DFT results

- amorphous SiO2 with 4.1 OH per nm², C atom (in C4H12NSi; bonded to N and 3 C) of the adsorbed product of the step O-H* + SiH2(NHtBu)2 → O-SiH2(NHtBu)* + tBuNH2, coverage 0.69 per nm²: HSE06 ΔSCF on r2SCAN+rVV10 geometries (remark: its lab check passed, but had no case like this; one small patch, and a learned potential made the glass; the surface is metastable, as it has a lower form; the product may have lower forms) core-level C 1s binding energy (from the vacuum level of the adsorbate-free surface, calibrated to one measured line) 291.65 eV
- bare Ru(0001), C atom (in C12H13Ru; bonded to H, 2 C and Ru; C-C 1.42 to 1.46 Å, C-Ru 2.39 Å; one of 6 alike) of reacted (benzene)(1,3-cyclohexadiene)ruthenium (split into C12H13Ru (on Ru) and H (on Ru)), coverage 0.99 per nm²: RPBE ΔSCF on r2SCAN+rVV10 geometries (remark: its lab check passed, but had no case like this; other products may be lower) core-level C 1s binding energy (from the Fermi level, calibrated to one measured line) 284.22 eV